reaction Si2H6* → 2 SiH3* on Co/Si-terminated CoSi(100) precovered with 1.9 (EtCp) per nm², slab area 1.56 × 10⁻¹⁴ cm² per cell / r2SCAN+rVV10//rev-vdW-DF2 (remark: the same calculation in rev-vdW-DF2 missed its lab check on clean surfaces' barriers; it may split as it lands; the barrier may be too high, as the path starts above the reactants' lowest state; a lower path, on which other bonds change too, may exist; the slab's lower magnetic state isn't used) / Ea from the adsorbed reactant 1.33 eV
decomposition of Al(C2H5)I2* to AlI2* + C2H5* on D0₂₃-structured (I4/mmm) ZrAl3(110) with Al termination / r2SCAN+rVV10//rev-vdW-DF2 (remark: the same calculation in rev-vdW-DF2 missed its lab check; the saddle has no imaginary mode on a rigid slab) / Ea from the adsorbed reactant 0.25 eV / transition-state energy referenced to the vapor-phase reactant -2.03 eV
bond scission in Al(CH3)3* to give Al(CH3)2* and CH3* on Mo(321) with a pre-existing (CH3)3CN adlayer of density 3.0 nm⁻², slab area 1.67 × 10⁻¹⁴ cm² per cell / rev-vdW-DF2 (remark: this method missed its lab check on clean surfaces' barriers; it may split as it lands; the layer has a lower arrangement that the search missed; the layer rearranges into a higher form than its reference, and a lower one may exist; the search may have missed a lower arrangement of the layer) / Ea from the adsorbed reactant 0.18 eV
SiBrN(CH3)2* dissociation to N(CH3)2* and SiBr* on the silicon-terminated (021) surface of C49-phase TiSi2 (a < c < b setting) / RPBE//rev-vdW-DF2 / Ea from the adsorbed reactant 0.21 eV